{"compound": "rhombohedral Pt3Sn2Zn5", "space_group": "R-3m", "method": "r2SCAN", "formation enthalpy [eV atom⁻¹]": -0.45}